Task: estimate the PBEsol result for the Mo impurity on the (0001) surface of Ru (P63/mmc, hexagonal) (molybdenum replacing a surface-layer ruthenium atom at the foot of a close-packed B step with a triangular microfacet, one solute per 8.1 Å of step, on unreconstructed vicinal (01-19) with terraces of mean width 10.5 Å separated by alternating A and B steps).
Answer: magnetic moment of Mo 0.0 μB

Task: estimate the RPBE//rev-vdW-DF2 result for the elementary step cyclo[CH(SiH)CHCHCHCH]_ads → Cp_ads + SiH_ads at the cobalt/silicon-terminated CoSi(100) surface.
Answer: activation barrier from the adsorbed reactant 0.63 eV